{"formula": "zinc-blende gallium antimonide", "xc": "DD-RSH-CAM", "theoretical DD-RSH-CAM band gap [eV]": 1.11, "measured": "band gap = 0.68 eV (zinc-blende, direct)"}
{"formula": "Cd5OS4", "sg": "I-4m2, No. 119", "xc": "DD-RSH-CAM", "theoretical DD-RSH-CAM band gap [eV]": 2.35}